Calculated properties

crystal; system; functional; remark; ⁴⁵Sc quadrupolar coupling constant CQ [MHz]; EFG asymmetry parameter η
4H-silicon carbide; Sc–Si defect pair (Sc_Si–Si_C), 4H polytype, charge 0, spin 1/2, on the quasi-cubic site of C and the quasi-cubic site of Si, about C3v symmetry, nucleus: Sc with 4 C at 2.07 to 2.28 Å and 4 Si at 2.53 to 2.63 Å, part of the defect, 2.53 Å from the atom with the most spin; hybrid DFT (HSE06); not checked against measurements; -29.2; 0.00